Crystal & Symmetry & Method & Electron effective mass [electron masses] \\
\hline
CdF$_6$InLi & P4$_2$nm & r²SCAN & 0.55 \\